Computed values

InGaZnO4 quenched into the amorphous state at 3 K ps⁻¹, metal atom (of those within 4 Å) whose 1s level changes most at interstitial H (charge +1) / r2SCAN ΔSCF (remark: not checked against measurements; a learned potential made the glass; without the cell's charged background, about 0.2 eV higher per unit of positive charge; some sites include a lasting rearrangement of the glass) / core-level In 3d binding-energy shift (relative to its element's mean in the defect-free film, mean over the 7 sites where it's bonded to 5 O) 0.39 eV / core-level In 3d binding-energy shift (relative to its element's mean in the defect-free film, mean over the 8 sites where it's bonded to 6 O) 0.09 eV